Simulation summary

Within DFT (r2SCAN), InVO4 (Cmcm) (-1.6% uniaxial strain along [100]) is found to have a lowest optical phonon frequency at Γ (imaginary shown as negative) of 107.9 cm^-1, a mean high-frequency relative permittivity of 3.854 and a direction-averaged n(0) of 1.963.
Within DFT (PBEsol), tetragonal As8Hf5Zr (I-4) is found to have a density of states within about 0.4 eV of the Fermi energy of 0.221 states/eV per atom, a modulus of rigidity (Hill average) of 71.38 GPa, an isotropic Young's modulus in the Voigt–Reuss–Hill (VRH) scheme of 180.8 GPa, a highest Γ-point phonon frequency of the simulation cell of 224.5 cm^-1, a formation energy referenced to the I-43d phases of Hf3As4 and Zr3As4 of -0.192 meV per atom and a Poisson's ratio νH in the Hill approximation of 0.267.
hexagonal CuMoNi (P-6m2) was studied in SevenNet-0 (machine-learned potential) (remark: without LO-TO splitting), where its highest phonon wavenumber at q = 0 (without LO–TO splitting) equals 236 cm^-1.
Within DFT (r2SCAN), tetragonal Li2N2Si (I4/mmm) is found to have a CBM effective mass of 0.37 m_0.
Within DFT (r2SCAN), monoclinic Ca2N3V (C2/c) is found to have a formation enthalpy of -1.23 eV per atom.
Within DFT (PBEsol), IrRhZnGa (F-43m) (+3% biaxial strain in the (110) plane) is found to have a density of states within about 0.2 eV of the Fermi energy of 0.264 states/eV per atom, an average Fermi velocity of 8.521 10⁵ m/s, a strain energy Es of 26.17 meV per atom and an average in-plane stress (tensile positive) of 9.734 GPa.
Within PBEsol+DMFT, Nb is found to have a largest long-lived d-shell local moment in the paramagnetic state of 0.146 μ_B, a largest instantaneous d-electron local moment of 1.745 μ_B and a QP mass enhancement of 1.124.
Within DFT (r2SCAN), L12 TaIr3 (Pm-3m) (at 4 GPa) is found to have a lowest optical phonon frequency at Γ (imaginary shown as negative) of 130.6 cm^-1.
Mg2SnSiO6 (C2/m) was studied in AM05 (remark: doubtful: it includes the strain energy of another functional's geometry), where its formation enthalpy equals -2.23 eV per atom.
Within HSE06+D3, triclinic H4Se3TeTl4 (P1) is found to have a formation energy referenced to the P-1 phases of TlHSe and TlHTe of 3.786 meV per atom.
Within hybrid DFT (HSE06), tetragonal Mg4NbO4S (I4/m) is found to have a theoretical band-gap energy of 0.00 eV.
Si3Ge2Sn (I-4m2) was studied in DFT (PBEsol) (remark: doubtful: the gap is so narrow that the bands may be crossed or inverted), where its theoretical Eg (direct) equals 0.129 eV.
tetragonal AlCuTe2 (I-42d) (-1.5% equibiaxial strain in (100)) was studied in DFT (PBEsol), where its atomic volume equals 26.5 Å^3/atom.
hexagonal In3Rh2Zr3 (P-62m) was studied in DFT (PBEsol), where its B0 equals 131 GPa.
AlGa2B2P5 (Imm2) was studied in DFT (r2SCAN), where its atomic volume equals 16.5 Å^3/atom.
orthorhombic AuS3SrY (Cmcm) was studied in DFT (PBEsol), where its harmonic mean of the directional hole effective masses equals 0.501 m_0, its modulus of rigidity (Hill average) equals 17.82 GPa, its isotropic Young's modulus in the Voigt–Reuss–Hill (VRH) scheme equals 48.70 GPa, its Poisson's ratio νH in the Hill approximation equals 0.366 and its longitudinal acoustic velocity (polycrystalline average) equals 3.775 km/s.
cubic GaPt7 (Fm-3m) was studied in r²SCAN+SOC (remark: doubtful), where its density of states within about 0.2 eV of the Fermi energy equals 1.052 states/eV per atom.
AlZrSiN (P63mc) was studied in DFT (PBEsol), where its density of states within about 0.2 eV of the Fermi energy equals 0.573 states/eV per atom.
Within DFT (r2SCAN), tetragonal Al3InP4 (P-4m2) (pressure: 0.5 GPa) is found to have a theoretical Eg (direct) of 1.892 eV.
Within DFT (LDA), tetragonal Hf4PdPt (P4/mmm) ([001] axis strained uniaxially by -1.2%) is found to have a density of states within about 0.2 eV of the Fermi energy of 0.545 states/eV per atom.
Within DFT (r2SCAN), orthorhombic C4NbTaV2 (Pmmm) is found to have a mass per unit volume of 8.622 g/cc, an average nearest-neighbour interatomic distance of 2.158 Å, an a-axis lattice constant of 3.072 Å, a b-axis length of 4.322 Å, a lattice parameter c of 6.146 Å and an average of the 6 shortest interatomic distances from the V site of 2.169 Å.
Within SevenNet-l3i5 (machine-learned potential), Sr3MgO (Pm-3m) is found to have a longitudinal acoustic velocity (polycrystalline average) of 4.094 km/s, a speed of sound (shear waves, polycrystal) of 2.316 km/s and a Debye temperature (elastic) of 243.9 K.
Within HISS+SOC, trigonal AsGa6P2Sb3 (P3m1) is found to have a theoretical band-gap energy of 0.21 eV.
trigonal F6Li2Ti (P-31m) was studied in DSH, where its theoretical band-gap energy equals 10.53 eV.